Calculated properties

wurtzite ZnO with Li on 4.17% of the cation sites and B on 4.17% of the cation sites, stress-free, one quasi-random Zn44Li2B2O48 cell by r2SCAN+rVV10 -> effective coordination number of O 3.5, mean bond length of O 1.882 Å
bare monoclinic ZrO2(-111), ordered monolayer of the amine C18H39N (R-NH2 → RNH2*, R = octadecyl) by r2SCAN+rVV10 on rev-vdW-DF2 geometries (remark: not checked against measurements; a small difference, which magnifies errors) -> reaction energy per added molecule (on going from 2.25 to 4.51 per nm², negative if favourable) -2.2 eV
adsorbate-free m-ZrO2(-111), reaction Zr(acac)2* + Hacac(g) → Zr(acac)3* + H* (on O) at a top Zr atom (originally bonded to 6 O), 1.33 nm² cell by RPBE//r2SCAN+rVV10 (remark: not checked against measurements; a state may be metastable; crowded by its periodic images; the last uptake includes an O atom's return to its site) -> reaction energy of the ligand's uptake 0.67 eV
(2×1)-reconstructed Si(100) surface with each dimer atom capped by one H, O atom (in C2HF3O2; bonded to C, and to Si of the surface) of reacted CF3COOH (inserted into a surface Si-Si bond), coverage 0.85 per nm² by r2SCAN+rVV10 (remark: other products may be lower) -> bond length O-C 1.40 Å, bond length O-Si (to the surface) 1.67 Å, height above the adsorbate-free surface's top heavy atom 1.2 Å
perovskite SrSnO3, (111) film at 0% biaxial strain, space group Pnma, pseudocubic axes a ≤ b ≤ c by r2SCAN+rVV10 (remark: not checked against measurements) -> lattice constant a 4.035 Å, lattice constant b 4.039 Å, lattice constant c 4.039 Å, volume per formula unit 65.83 Å³, mean bond angle at the anions that join octahedra 158.0 degrees
amorphous SiO2 with 4.1 OH per nm², reaction O-H* + GeH4 → O-GeH3* + H2, 1.45 nm² cell, gas at 10 Pa by transition-state theory on optB88-vdW//r2SCAN+rVV10 (remark: not checked against measurements; one patch of a glass that a learned potential made; the slab has a lower form) -> log10 of the rate constant of desorption of the gaseous product in s⁻¹ (250 °C) 12.8
SrTiO3–CaZrO3 perovskite superlattice with (001) orientation, 1 and 1 cation planes in turn, stress-free by GGA-PBEsol (remark: not checked against measurements) -> energy relative to 0.5 perovskite SrTiO3 + 0.5 perovskite CaZrO3 130.7 meV per formula unit
gaseous C(OH), name: hydroxocarbon by ωB97X-D3(BJ) -> zero-point energy 0.375 eV